{"compound": "CuSO4", "space_group": "Pnma, no. 62", "method": "r2SCAN+U", "shear modulus [GPa]": 34, "Young's modulus [GPa]": 89}
{"compound": "In2CuGeO6", "space_group": "P2_1/c, no. 14", "method": "r2SCAN meta-GGA", "net magnetic moment [μB per atom]": 0.00}
{"compound": "Nb5As4", "space_group": "I4/m, no. 87", "method": "GGA-PBEsol", "bulk modulus [GPa]": 121}
{"compound": "La2Ca3N4", "space_group": "C2/c, no. 15", "method": "r2SCAN meta-GGA", "volume [Å³ per atom]": 19.0}
{"compound": "Lu2MnO4", "space_group": "P21/c", "method": "r2SCAN+U", "formation energy [eV per atom]": -3.29}
{"compound": "AlCu6Ni5Mn4", "space_group": "P4/mmm, no. 123", "method": "r2SCAN meta-GGA", "density [g/cm³]": 8.07, "cohesive energy [eV/atom]": 4.08, "states at Fermi level [per eV per atom]": 0.372}
{"compound": "TiBi2O5", "space_group": "P4mm, no. 99", "method": "optB86b-vdW", "net magnetic moment [μB per atom]": 0.00}
{"compound": "Ag2HfGeO5", "space_group": "Pna21", "method": "r2SCAN meta-GGA", "formation energy [eV per atom]": -1.90}